DFT results

Task: estimate the DFT-HSE06 result for orthorhombic BiMoN3 (Ama2).
Answer: computed smallest direct gap 1.929 eV, m_h* (harmonic average over directions) 0.444 m₀ and median energy of optical transitions 4.535 eV

Task: estimate the HLE17 result for CaHfN2 (P4/nmm).
Answer: computed smallest direct gap 2.091 eV

Q: What does GW (G₀W₀@r²SCAN) give for trigonal CsGeSbI6 (P312)?
A: The computed smallest direct gap is 3.766 eV.

Q: What does DFT-HSE06 give for monoclinic strontium metatantalate (C2/m) (+1.5% equibiaxial strain in (100), other strain components zero)?
A: The computed smallest direct gap is 5.689 eV, the m_h* (harmonic average over directions) is 1.304 m₀, the strain energy E_s is 4.506 meV per atom and the mean in-plane stress σ_∥ (positive = tensile) is 3.482 GPa.
When unstrained SrTa2O6 (orthorhombic, Pnma) is measured, the band gap is 4.4 eV.